According to DFT-r2SCAN, W6PtAg in Pm-3, No. 200 has a volume of 15.8 Å^3/atom.